Computed values

crystal & symmetry & system & method & remark & result & observed \\
\hline
Cu$_2$Se$_2$SiTe$_2$Zn & Fmm2 & - & HISS & - & computed smallest direct gap 1.420 eV; hole mass (harmonic mean over directions) 0.315 m_e & - \\
AsCu$_2$PSi$_2$Ta$_2$ & P4mm & - & HSE06 & - & lowest optical phonon at the zone centre (negative if imaginary) 64.28 cm⁻¹ & - \\
S$_4$TeZn$_5$ & I-4 & - & Stillinger-Weber (force field) & - & elastic constant C44 34.14 GPa; Poisson's ratio (Hill average) 0.329; longitudinal speed of sound in a polycrystal 5.121 km/s; transverse speed of sound in a polycrystal 2.584 km/s; elastic Debye temperature 309.6 K & - \\
MgCN2 & R-3m & +2% biaxial strain in the (0001) plane & r²SCAN & - & strain normal to the (0001) plane -0.581 % & - \\
SeSnTe & P3m1 & - & rVV10 & - & volume 29.3 Å³/atom & - \\
Al$_2$InN$_3$ & P3m1 & under uniaxial strain of +2% in the [0001] direction & HSE06 & - & computed smallest direct gap 2.115 eV & - \\
TeS2 & C2 & at 1 GPa & HSE06 & - & computed smallest direct gap 2.059 eV & - \\
AsAuKNa & Ama2 & - & r²SCAN+SOC & - & formation energy -0.58 eV/atom & - \\
Ga$_3$SrZn$_2$ & P6/mmm & - & HSEsol & - & computed band gap 0.00 eV & - \\
NaSbSe2 & R-3m & -0.75% biaxial strain in the (11-20) plane & r²SCAN & - & volume 25.6 Å³/atom & - \\
PtTa & Pmma & - & HISS & - & computed band gap 0.00 eV & PtTa (phase not stated): band gap 0 eV (a metal, no gap) \\
PdSiTi & P-62m & - & SCAN+rVV10 & - & volume 14.5 Å³/atom & - \\
CaMn$_2$O$_8$ & P-3m1 & - & optB86b-vdW+U & - & mean electron effective mass 1.83 m_e & - \\
BaSrBi2O2Te3 & Cm & on the lattice of BaSrBi2O2Se3 & PBEsol & without LO-TO splitting & highest zone-center phonon frequency 495 cm-1 & - \\
CuLu$_3$Sb$_2$Te$_2$ & P-4m2 & - & HSE06 & - & formation energy -0.79 eV/atom & - \\
CaF2 & Fm-3m & - & HSE06 & - & computed band gap 9.45 eV & band gap 12.0 eV (298 K) \\